[HSE06] magnesium oxide (MgO), interstitial hydrogen atom next to an interstitial hydrogen atom, charge +1, spin 1/2, about D2h symmetry, nucleus: Mg with 6 O at 2.03 to 2.14 Å, 2.03 Å from the atom with the most spin, mean of 4 alike (remark: this charge is never the stable one; the isotropic part lacks core polarization): magnesium-25 hyperfine interaction along the principal axis of weakest coupling = -1.85 MHz, ²⁵Mg A-tensor eigenvalue ranked second by absolute value = -1.90 MHz, ²⁵Mg HFC principal component Aii (largest in magnitude) = -2.96 MHz
[r²SCAN] cubic Rh (space group Fm3̄m), vacancy-assisted hafnium migration, Rh-site substitutional–vacancy pair, vacancy also on the Rh site (remark: not checked against measurements): migration energy for three-dimensional diffusion = 1.81 eV, highest saddle-point energy for solute jumps, relative to the most stable solute–vacancy pair = 1.14 eV, binding energy of the solute–vacancy pair (positive values mean binding) = 0.10 eV
[r2SCAN+rVV10 with HSE06 band edges] aluminum antimonide (AlSb), chlorine replacing antimony: no-phonon line energy for hole trapping by the defect in charge state +1 = 0.89 eV, Franck–Condon relaxation energy on hole trapping by the +1 charge state = 0.24 eV, mean phonon energy of the q → q + 1 hole-capture transition with q = +1 = 24 meV, Huang–Rhys factor (lower bound) for hole capture in the +1 charge state = 10.2, classical barrier ΔEb for non-radiative hole capture in the +1 charge state = 0.43 eV, full width at half maximum of the emission band at 300 K for hole capture at charge +1 = 0.27 eV
[CCSD(T)//ωB97X-D3(BJ)] gas-phase electron-impact dissociative ionization AlFBr₂ + e⁻ → F⁺ + AlBr₂ + 2e⁻ (remark: not checked against measurements): thermochemical threshold Eth(0 K) = 23.92 eV
[HSE06 ΔSCF on r2SCAN geometries] cubic In₂O₃, interstitial fluorine atom next to tin replacing indium, charge 0, on the In site with 6 O at 2.18 Å, atom: Sn with 6 O at 2.01 to 2.11 Å, part of the defect (remark: such values missed their lab check, which had only other elements): ΔEB(Sn 3d) relative to Sn_In (q = +1) = -0.45 eV
[ωB97M-V//ωB97X-D3(BJ)] gaseous S(OH)2, name: dihydroxosulfur (remark: the ion is at best metastable): S 3p weight in the excess-electron MO of the relaxed anion = 61 %, O 2p weight in the excess-electron MO of the relaxed anion = 34 %, excess-electron orbital RMS radius (optimised anion) = 1.6 Å
[r²SCAN] a-InGaZnO₄ (low density, 5.53 g/cc), In atom (bonded to 6 O; 2.82 Å from the defect) at interstitial H (charge -1; as a hydroxyl; nearest metals Ga at 2.3 Å, Zn at 2.6 Å, In at 2.8 Å, In at 2.8 Å and Zn at 2.9 Å) (remark: such values missed their lab check, which had only other elements; a learned potential made the glass; it may ionize in a larger cell; metals trap two of the electrons, and in HSE06 such forms are almost never as stable as charge +1; includes a lasting rearrangement of the glass): nuclear quadrupole interaction constant C_Q(¹¹⁵In) = -155 MHz, quadrupolar asymmetry = 0.59
[r2SCAN+rVV10//rev-vdW-DF2] surface dissociation step SiH₂F₂* + * → SiHF₂* + H* on Ni/Si-terminated NiSi(111) (remark: the same calculation in rev-vdW-DF2 missed its lab check): activation energy from the adsorbed reactant = 0.14 eV, Ea,app (from the gas-phase reactant) = -0.16 eV
[r2SCAN+rVV10] adsorbed N₂O on Si(111):CH₃ with every surface Si site bearing one CH₃, coverage 0.87 per nm², reacted: CH3N2O (with CH3 from the surface, on Si) (remark: not checked against measurements; other products may be lower): reactive adsorption energy E_ads vs. gas-phase adsorbate (more negative = stronger binding) = -0.43 eV
[RPBE//rev-vdW-DF2] decomposition of surface-bound HCOOH to surface-bound HCOO and H on Mo(110) with 8.9 coadsorbed Cl atoms per nm², surface cell area 1.12 nm² (remark: the layer rearranges into a higher form than its reference, and a lower one may exist): activation energy from the adsorbed reactant = 1.38 eV, reverse activation barrier from the separately adsorbed products = 0.54 eV
[transition-state theory on rev-vdW-DF2//r2SCAN+rVV10] pristine W(110), reaction [CHO2]* + HfCp(NMe2)3 → NMe2* + [CHO2]Hf(C5H5)(NMe2)2* (HfCp(NMe2)3 = (cyclopentadienyl)tris(dimethylamido)hafnium) at a full inhibitor layer of HCOOH (bound by HCOOH → CHO2* + ½ H2; 7.4 per nm²), less one molecule per cell,, 1.48 nm² slab cell, gas phase at 10 Pa (remark: not checked against measurements; an unconfirmed saddle; with estimated vibrations): log10 of the site-normalized net reaction rate in s⁻¹ at 150 °C, with competing channels neglected = -29.4, log10 of the site-normalized net reaction rate in s⁻¹ at 250 °C, with competing channels neglected = -25.1, log10 of the site-normalized net reaction rate in s⁻¹ at 350 °C, with competing channels neglected = -22.2
[B2GP-PLYP-D3(BJ)//ωB97X-D3(BJ)] gaseous Ti(NMe2)(OH)⁻, doublet, anion of: (dimethylamido)(hydroxo)titanium (remark: spin-contaminated): electronic energy difference E(quartet) − E(doublet) = 0.37 eV
[r2SCAN with HSE06 band edges] rutile SnO₂, silicon replacing oxygen (remark: an unsure finite-size correction; such peaks were too low in GaN): luminescence band maximum for radiative capture of a hole by the defect with charge +5 = 0.73 eV
[transition-state theory on rev-vdW-DF2//r2SCAN+rVV10] Ge(001)-(2×1):H surface, apart from the reacting sites, reaction PH3(g) → PH2* + H* (dissociative adsorption) at the two atoms of one dimer (bare Ge and bare Ge), 2.56 nm² surface cell (remark: r2SCAN+rVV10 missed its lab check on barriers): log rate (base 10, s⁻¹ per free site) with the gas at 1 Torr as the initial state, at 300 °C = 1.9, log rate (base 10, s⁻¹ per free site) with the gas at 1 Torr as the initial state, at 400 °C = 1.9, log rate (base 10, s⁻¹ per free site) with the gas at 1 Torr as the initial state, at 500 °C = 2.0, log10 of the rate constant in s⁻¹ from the adsorbed state at 300 °C = 5.6, log10 of the rate constant in s⁻¹ from the adsorbed state at 400 °C = 6.6, log10 of the rate constant in s⁻¹ from the adsorbed state at 500 °C = 7.3
[harmonic transition-state theory on RPBE//rev-vdW-DF2] CH₃CH(CH₃)OH* → CH₃C(CH₃)OH* + H* on EtCp-precovered Ru(0001) (1.9 EtCp/nm²), surface cell area 1.59 nm² (remark: any barrier to entering the layer is left out; may be too fast, as any rise to the separated fragments isn't counted): log₁₀ of the reaction probability per gas-surface collision at 300 °C, without blocking by the layer = -19.2
[ωB97X-D3(BJ)] gaseous WCl5(NCO)⁺, doublet, cation of: pentachloro(isocyanato)tungsten: zero-point vibrational energy (ZPVE) = 0.572 eV